crystal & symmetry & system & functional & computed band gap [eV] \\
\hline
PtHf$_2$Se$_3$STe$_2$ & Cm & +1% biaxial strain in the (001) plane & M05 & 1.6 \\
ordered Ba$_{0.5}$Sr$_{0.5}$Al$_2$O$_4$ & P$\bar{3}$1m & - & GW (G0W0 from r²SCAN) & 7.0 \\
InB$_4$PSb$_3$As & P1 & - & r²SCAN & 0.8 \\
CsRbCaBr4 & I4mm & on the lattice of CsRbCaCl4 & HLE17 & 5.2 \\
BeSr$_3$N$_2$O & P4/mmm & - & GGA-PBEsol & 1.0 \\
GaAlBiSb & Cc & +4.5% shear strain between [001] and [010] & HSE06 & 0.3 \\
TaNb3CN & Cm & - & HSEsol+SOC & 0.0 \\
In2ZrF6 & P-3m1 & -2.4% biaxial strain in the (0001) plane & r²SCANh & 3.9 \\
Sb2N2TeSe & P-1 & - & PBEsol+D3(BJ) & 0.8 \\
barium palladium selenide (Ba$_2$PdSe) & R$\bar{3}$m & - & MS2 & 0.9 \\
rhombohedral Ca2AuN & R-3m, rhombohedral & - & CAM-B3LYP & 3.9 \\
Ti$_2$CAs & P6$_3$/mmc & - & HSE06 & 0.0 \\